Calculated properties

Compound	Symmetry	Case	Theory	Result
TiPd₂ intermetallic	I4/mmm, tetragonal	-	DFT-LDA	DOS near EF (about ±0.4 eV) 0.659 states/eV per atom
Cs2MoBr6	Fm-3m	neutral Br vacancy, 36-atom cell	r²SCAN+D3(BJ)-ATM	DOS near EF (about ±0.4 eV) 0.350 states/eV per atom; spin polarization around the Fermi energy 99.97 %; total spin moment ms of the cell 9 μ_B; largest atomic spin magnetic moment 1.941 μ_B
CaPd₄Al₆ intermetallic	P-6m2, hexagonal	neutral interstitial Pd, 33-atom cell	r²SCAN	DOS near EF (about ±0.4 eV) 0.307 states/eV per atom
Nb₅As₄ (niobium arsenide)	I4/m, tetragonal	substitutional Cr impurity at the Nb site (12-fold site), 1 in 15	GGA-PBEsol	DOS near EF (about ±0.4 eV) 0.441 states/eV per atom
MnFe₂Ni₉ intermetallic	Cmmm, orthorhombic	-	r²SCAN	DOS near EF (about ±0.4 eV) 0.540 states/eV per atom; spin polarization around the Fermi energy -46.61 %; largest atomic spin magnetic moment 3.659 μ_B
Ta₄NbMo₂C₇ (tantalum niobium molybdenum carbide)	Cm, monoclinic	-	HSE	DOS near EF (about ±0.4 eV) 0.312 states/eV per atom
V3W3Mo	P-1	Re substituting for Mo, 1 in 4	HISS	DOS near EF (about ±0.4 eV) 0.556 states/eV per atom
SnGe4Si	P1	Pb substituting for Sn (next to 2 Ge and 2 Si), 1 in 4	DFT-LDA	DOS near EF (about ±0.4 eV) 0.071 states/eV per atom
Nb₅Te₄ (niobium telluride)	I4/m, tetragonal	substitutional P impurity at the Te site, 1 in 12	rev-vdW-DF2	DOS near EF (about ±0.4 eV) 0.619 states/eV per atom
Zr₅NiSb₃ (zirconium nickel antimonide)	P6₃/mcm, hexagonal	-	DFT-LDA	DOS near EF (about ±0.4 eV) 0.685 states/eV per atom
Co₄Si₃Ge	Cm, monoclinic	-	BEEF-vdW	DOS near EF (about ±0.4 eV) 0.616 states/eV per atom; excess enthalpy over a mechanical mixture of C2/m CoGe and C2/m CoSi 10.33 meV/atom
Pt₂AgTe₃ (platinum silver telluride)	P-3m1, trigonal	neutral antisite Te on the Pt sublattice (next to 2 Ag and 4 Te), 36-atom cell	HSE	DOS near EF (about ±0.4 eV) 0.191 states/eV per atom